Cs₂O₃S in #164; DFT (PBEsol); mean electron mass: 1.06 m_e
Ta3Co2Cu in P4/mmm; EAM (force field) (remark: doubtful: it relaxed to a cell whose proportions differ from the given one's by over 8%); lowest optical phonon at the zone centre (negative if imaginary): 84.34 cm⁻¹
Co₉Se₈ in #225; DFT (PBEsol); volume: 15 Å³/atom
HgPb₄Se₅ in #166; DFT (PBEsol) (remark: doubtful: the gap is so narrow that the bands may be inverted); hole mass (harmonic mean over directions): 0.264 m_e
BaLuTe2Br in P4/mmm; WC; elastic Debye temperature: 191.4 K
GeInLaN₂O₂ in #156; hybrid DFT (HSE06); mean electron mass: 0.34 m_e
HgPb₅Se₃Te₃ in #156; DFT (r2SCAN); mean electron mass: 0.20 m_e
AlO₆Y₃ in #146; WC; mean electron mass: 0.53 m_e
In₃Ni₄Ti in #139; DFT (LDA); calculated band gap: 0.0 eV
Al₃Ir₂Ta in #123; MS0; density of states within about 0.2 eV of the Fermi level: 0.196 states/eV per atom
RbRaF6 in P3; HISS; calculated band gap: 0.0 eV
Cs₃F₆Ga in #139; DFT (r2SCAN); median energy of the optical transitions: 14.08 eV
MgZnHg2Te4 in I-42m, +2% biaxial strain in the (001) plane; MACE-MPA-0 (machine-learned potential); energy relative to the unstrained cell: 3.465 meV/atom; mean in-plane stress, positive in tension: 0.793 GPa
BiHgP in #160; PBEsol+D3(BJ) (remark: doubtful: it includes the strain energy of another functional's geometry); energy of formation: 0.2 eV/atom
Ag₂GaSbTe₄ in #40; AM05 (remark: doubtful: it includes the strain energy of another functional's geometry); energy relative to the Fmm2 order: 17.90 meV/atom
Ru6Cu2IrCo6 in Cm, -1.6% uniaxial strain along [001]; hybrid DFT (HSE06) (remark: not the ground state); density of states within about 0.4 eV of the Fermi level: 0.486 states/eV per atom; spin polarisation near the Fermi level: -19.05 %; largest spin moment on one atom: 2.278 μB
GaMn₃Se₈V in #160, +1% (0001) biaxial strain; DFT (PBEsol) (remark: doubtful); lattice constant a: 7.208 Å; lattice constant c: 16.83 Å; density: 6.035 g/cm³; mean distance to the nearest neighbour: 2.396 Å; shortest distance from Mn to its first shell of neighbours: 2.387 Å; longest distance from Mn to its first shell of neighbours: 2.872 Å
β-NaFeO2-type MgN₂Si; DFT (r2SCAN); mean electron mass: 0.36 m_e
Cu₃La₃Sb₄ in #220, -1.5% (110) biaxial strain; hybrid DFT (HSE06); onset of strong absorption (10 per μm): 1.391 eV; reflectance at 589 nm: 53.50 %; refractive index at 589 nm: 4.548; extinction coefficient at 589 nm: 2.888; refractive index at 193 nm: 1.241; extinction coefficient at 193 nm: 2.340
Nb3Co2Mo2 in R-3m; BEEF-vdW; net moment: 0.5 μB/atom
Pb₄S₄SnTe in #107; MS0; hole mass (harmonic mean over directions): 0.314 m_e
Pd₃Te₈ in #148; AM05; density of states within about 0.4 eV of the Fermi level: 0.528 states/eV per atom
Ge₄Pd₃Sr₂Zn in #115, under uniaxial strain of +1% in the [001] direction, other dimensions fixed; DFT (r2SCAN); density of states within about 0.2 eV of the Fermi level: 0.431 states/eV per atom; energy relative to the unstrained cell: 0.831 meV/atom; uniaxial stress, positive in tension: 1.216 GPa
AgAuCa₄O₆ in #63, at a pressure of 20 GPa; DFT (r2SCAN); lattice constant a: 12.08 Å; lattice constant b: 4.934 Å; lattice constant c: 9.568 Å; density: 6.537 g/cm³; mean distance to the nearest neighbour: 2.069 Å; mean distance from the Ca site to its 7 nearest neighbours: 2.405 Å
SiTe₂ in #205, +1.6% uniaxial strain parallel to [111]; DFT (r2SCAN); volume: 26 Å³/atom
O₂Si in #9, sheared by +3% between the [010] and [001] axes; DFT (PBEsol) (remark: doubtful); hole mass (harmonic mean over directions): 2.342 m_e
AsFS in #4; HSE06+D3(BJ); mean electron mass: 0.63 m_e
C₇H₃F₂N in #11, at a pressure of 4 GPa; r2SCAN+D3(BJ); lattice constant a: 3.415 Å; lattice constant b: 7.259 Å; lattice constant c: 9.850 Å; density: 1.892 g/cm³; mean distance to the nearest neighbour: 1.193 Å; shortest distance from N to its first shell of neighbours: 1.155 Å
TiWCo3 in Cc; GAM; density of states within about 0.2 eV of the Fermi level: 0.970 states/eV per atom
LiBiOSe in P4/nmm; DFT (LDA); calculated band gap: 1.1 eV
AgAl₅Ti₄ in #123; OFR2; density of states within about 0.2 eV of the Fermi level: 0.695 states/eV per atom
S₂Se₄TaTi₂ in #156; DFT (LDA) (remark: doubtful: it includes the strain energy of another functional's geometry); energy of formation: -1.1 eV/atom